Q: What does BLYP give for W_{Pb} in galena (PbS) (1 in 16) (remark: doubtful: it includes the strain energy of another functional's geometry)?
A: The substitution energy is 3.52 eV.

Task: estimate the r²SCAN result for I substituting for Se (next to 4 Ca) in BaCa2MgSe4 [Cmcm] (1 in 16).
Answer: unit cell dimension a 4.315 Å, unit-cell parameter b 14.40 Å, c 14.71 Å, mean dopant-site bond length (CN = 4) 3.162 Å and lattice volume change on a per-atom basis 1.019 %

Task: estimate the DD-r2SCANH result for Na_{In} in orthorhombic InVO4 (1 in 6) (remark: doubtful).
Answer: theoretical widest band gap in the vicinity of the Fermi level 3.295 eV

Task: estimate the HSE06 result for NbWMo2 [F-43m].
Answer: density of electronic states g(E) within roughly 0.2 eV on either side of the Fermi level 0.355 states/eV per atom and Fermi-surface average of v_F 8.661 10⁵ m/s